Simulation summary

ωB97X-D3(BJ) run on gas-phase protolysis SiH(N(CH3)2)3 + PH3 → CH3N(CH3)Si(N(CH3)2)(PH2)N(CH3)CH3 + H2 finished: R_Si–H (reacting bond in reactant 1) = 1.49 Å, MBO of the reacting Si–H bond in reactant 1 = 0.97, Si Hirshfeld charge (first reactant) = 0.41 e, length of the reacting H–P bond in the second reactant = 1.42 Å, H–P Mayer bond order in the second reactant (reacting bond) = 0.98
B3LYP-D4/C-PCM run on first transition state in the aqueous cleavage of the Si-H bond of SiH(SiH3)2-H (a cluster model of silicon) by HF, 6 further explicit waters, etchant at 1 mol/L, associative path; at this point: Si-F forms and 2 H transfers finished: Si–H(leaving group) distance = 1.543 Å, imaginary frequency magnitude = 82 cm-1, Si···F distance for the bond being formed = 2.206 Å, ∠(incoming group···central atom–leaving group) = 178 degrees